{"formula": "Ba7B4S13", "sg": "C2/c", "xc": "r²SCAN+rVV10", "average Bader volume of Ba [Å3]": 26.3, "average Bader volume of B [Å3]": 4.3, "average Bader volume of S [Å3]": 31.9}
{"formula": "AgBeF3", "sg": "C2/c", "xc": "DFT-r2SCAN", "average Bader volume of Ag [Å3]": 18.1, "average Bader volume of Be [Å3]": 1.3, "average Bader volume of F [Å3]": 14.0}
{"formula": "ordered BaTe0.75Se0.25", "sg": "Pmmm", "xc": "r²SCAN+rVV10", "average Bader volume of Ba [Å3]": 29.6, "average Bader volume of Te [Å3]": 55.2, "average Bader volume of Se [Å3]": 47.5}
{"formula": "La3Ru2In3", "sg": "C2/m", "xc": "DFT-r2SCAN", "average Bader volume of La [Å3]": 24.3, "average Bader volume of Ru [Å3]": 22.9, "average Bader volume of In [Å3]": 29.3}
{"formula": "Rb3WF8", "sg": "Cmc21", "xc": "r²SCAN+U", "average Bader volume of Rb [Å3]": 25.2, "average Bader volume of W [Å3]": 9.4, "average Bader volume of F [Å3]": 15.3}
{"formula": "Sr4Mo3O10", "sg": "Immm", "xc": "r²SCAN+U", "average Bader volume of Sr [Å3]": 16.5, "average Bader volume of Mo [Å3]": 10.0, "average Bader volume of O [Å3]": 13.3}
{"formula": "Zr2IrCu", "sg": "P2_1/m", "xc": "DFT-r2SCAN", "average Bader volume of Zr [Å3]": 14.2, "average Bader volume of Ir [Å3]": 26.2, "average Bader volume of Cu [Å3]": 17.4}
{"formula": "CaNi2O4", "sg": "Cmcm", "xc": "r²SCAN+U", "average Bader volume of Ca [Å3]": 10.3, "average Bader volume of Ni [Å3]": 7.8, "average Bader volume of O [Å3]": 10.9}
{"formula": "TiW", "sg": "P21/m", "xc": "DFT-r2SCAN", "average Bader volume of Ti [Å3]": 11.6, "average Bader volume of W [Å3]": 20.7}
{"formula": "HfNiIrPt", "sg": "Pmmm", "xc": "DFT-r2SCAN", "average Bader volume of Hf [Å3]": 11.3, "average Bader volume of Ni [Å3]": 11.5, "average Bader volume of Ir [Å3]": 18.2, "average Bader volume of Pt [Å3]": 18.2}
{"formula": "Na4MnN3", "sg": "C2/c", "xc": "DFT-r2SCAN", "average Bader volume of Na [Å3]": 9.4, "average Bader volume of Mn [Å3]": 15.2, "average Bader volume of N [Å3]": 22.3}
{"formula": "Cs2PuCl4F2", "sg": "C2/m", "xc": "r²SCAN+U", "average Bader volume of Cs [Å3]": 38.3, "average Bader volume of Pu [Å3]": 17.5, "average Bader volume of Cl [Å3]": 34.3, "average Bader volume of F [Å3]": 19.2}
{"formula": "Hf2NbGe6", "sg": "C222", "xc": "DFT-r2SCAN", "average Bader volume of Hf [Å3]": 14.1, "average Bader volume of Nb [Å3]": 15.3, "average Bader volume of Ge [Å3]": 18.3}
{"formula": "AgCrHfS4", "sg": "Imma", "xc": "DFT-r2SCAN", "average Bader volume of Ag [Å3]": 21.3, "average Bader volume of Cr [Å3]": 10.1, "average Bader volume of Hf [Å3]": 12.3, "average Bader volume of S [Å3]": 24.8}
{"formula": "Pt3Sn4", "sg": "R-3m", "xc": "DFT-r2SCAN", "average Bader volume of Pt [Å3]": 23.2, "average Bader volume of Sn [Å3]": 19.8}
{"formula": "CoPd2Te6", "sg": "C2/m", "xc": "r²SCAN+rVV10", "average Bader volume of Co [Å3]": 12.4, "average Bader volume of Pd [Å3]": 18.1, "average Bader volume of Te [Å3]": 27.7}
{"formula": "Na9GdGe4S12", "sg": "C2", "xc": "DFT-r2SCAN", "average Bader volume of Na [Å3]": 9.7, "average Bader volume of Gd [Å3]": 17.0, "average Bader volume of Ge [Å3]": 14.5, "average Bader volume of S [Å3]": 35.0}
{"formula": "GeBrF", "sg": "P2_1/m", "xc": "r²SCAN+rVV10", "average Bader volume of Ge [Å3]": 19.4, "average Bader volume of Br [Å3]": 34.3, "average Bader volume of F [Å3]": 15.1}
{"formula": "LiSrGdS3", "sg": "C2/m", "xc": "DFT-r2SCAN", "average Bader volume of Li [Å3]": 3.9, "average Bader volume of Sr [Å3]": 18.9, "average Bader volume of Gd [Å3]": 16.4, "average Bader volume of S [Å3]": 32.9}
{"formula": "CsRbOsF6", "sg": "P312", "xc": "DFT-r2SCAN", "average Bader volume of Cs [Å3]": 38.3, "average Bader volume of Rb [Å3]": 26.2, "average Bader volume of Os [Å3]": 12.2, "average Bader volume of F [Å3]": 17.2}
{"formula": "Sr4Ag2N", "sg": "I4/mmm", "xc": "DFT-r2SCAN", "average Bader volume of Sr [Å3]": 22.6, "average Bader volume of Ag [Å3]": 51.9, "average Bader volume of N [Å3]": 21.0}
{"formula": "MoCoPt6", "sg": "C2/m", "xc": "DFT-r2SCAN", "average Bader volume of Mo [Å3]": 12.0, "average Bader volume of Co [Å3]": 10.1, "average Bader volume of Pt [Å3]": 16.1}
{"formula": "ScAsO4", "sg": "Cmcm", "xc": "DFT-r2SCAN", "average Bader volume of Sc [Å3]": 8.6, "average Bader volume of As [Å3]": 7.7, "average Bader volume of O [Å3]": 15.1}
{"formula": "CaIrGa6", "sg": "P4/mmm", "xc": "DFT-r2SCAN", "average Bader volume of Ca [Å3]": 14.7, "average Bader volume of Ir [Å3]": 23.2, "average Bader volume of Ga [Å3]": 18.5}